Computed values

We ran r2SCAN+rVV10 on an inhibitor layer of hexafluoroacetylacetone (enol) (bound by Hhfac → C5HO2F6* + ½ H2) on clean (110) surface of tungsten (in-plane cell area 1.48 nm²) (remark: this method missed its lab check on layers' densities and losses) and found that its saturation packing density, limited by available sites or by a loss of over 2.0 eV in energy gain relative to the first molecule is 2.0 molecules per nm².
We ran HSE06-D3(BJ)//r2SCAN+rVV10 on an inhibitor layer of benzoic acid (bound by PhCOOH + OH* → C7H5O2* + H2O) on methyl-functionalized amorphous SiO₂ (model of SiOCH) with 2.8 Si-CH₃/nm² and 1.4 OH/nm² (in-plane cell area 1.45 nm²) (remark: r2SCAN+rVV10 missed its lab check on layers' densities and losses; another form might fill its gaps; one patch of a glass that a learned potential made; the slab may have a lower form; this layer may not form) and found that its saturation packing density, limited by available sites or by a loss of over 0.6 eV in energy gain relative to the first molecule is 0.7 molecules per nm².